First-principles data

## the reaction HCOOH* → CHOH* + O* on Rh(111) precovered with 1.3 acac per nm², 1.57 nm² cell, acac: acetylacetonate
harmonic transition-state theory on optB88-vdW//rev-vdW-DF2 results
remark: the same calculation in rev-vdW-DF2 missed its lab check on clean surfaces' barriers; the barrier may be too high, as the path starts above the reactants' lowest state
decadic logarithm of the forward rate coefficient in s⁻¹ at 200 °C: 1.0
decadic logarithm of the forward rate coefficient in s⁻¹ at 300 °C: 2.9
decadic logarithm of the forward rate coefficient in s⁻¹ at 400 °C: 4.3
log10 of the site-normalized backward rate constant in s⁻¹ at unit coverages, 300 °C: 4.2

## gaseous SiCl, name: chlorosilylidyne radical
G0W0@ωB97X-D3(BJ)//ωB97X-D3(BJ) results
remark: not checked against measurements
BE of occupied level 7 (levels counted from the highest, degeneracies grouped): 16.5 eV
BE of occupied level 8 (levels counted from the highest, degeneracies grouped): 25.6 eV

## beta-gallium oxide, complex of Li substituting for Ga and S substituting for O, charge -2, on the O site with 3 Ga at 1.84 to 1.94 Å and the Ga site with 4 O at 1.84 to 1.87 Å, atom: S with 2 Ga at 2.24 Å, 1 Li at 2.27 Å and 2 O at 2.86 to 2.87 Å, part of the defect
DFT-r2SCAN results
ground-state partial charge on sulfur from Bader analysis: -1.03 e

## surface reaction H2O_ads → OH_ads + H_ads on Ir(211) with 14.6 × 10¹⁴ cm⁻² of preadsorbed F, supercell area of 1.09 nm²
rev-vdW-DF2 results
remark: the layer has a lower arrangement that the search missed; the barrier may be too high, as the path starts above the reactants' lowest state; the layer rearranges into a higher form than its reference, and a lower one may exist
stretched O-H bond length in the TS geometry (bond breaking): 1.61 angstrom
ν_imag of the transition state (magnitude, slab frozen): 718 cm^-1
net Bader charge on the adsorbate in the activated complex: -0.10 e
E_ZPE(TS) − E_ZPE(IS): -0.19 eV